Calculated properties

At the r²SCAN level, Pb2SSe (P4/mmm) shows a transverse speed of sound in a polycrystal of 1.990 km/s and an elastic Debye temperature of 216.6 K.

According to GGA-PBEsol, SnHf2GeO8 (Immm) (at 10 GPa) has a lattice constant a of 6.191 Å, a lattice constant b of 6.556 Å, a lattice constant c of 6.602 Å, a density of 8.382 g/cm³, a mean distance to the nearest neighbour of 1.944 Å and a shortest distance from Sn to its first shell of neighbours of 1.978 Å.